WC run on Li₂HPS₄ [P1] (remark: doubtful: it includes the strain energy of another functional's geometry) finished: formation energy per atom = -0.68 eV atom⁻¹